* BaMg2AgAl (space group I4mm): DFT-r2SCAN density of states within about 0.2 eV of the Fermi level 0.649 states/eV per atom, Drude plasma energy (mean over directions) 3.776 eV, Drude plasma energy (in the basal plane) 3.352 eV, Drude plasma energy (along c) 4.504 eV, resistivity times mean free path, ρλ (mean over directions) 20.90 10⁻¹⁶ Ω m², resistivity times mean free path, ρλ (in the basal plane) 22.74 10⁻¹⁶ Ω m²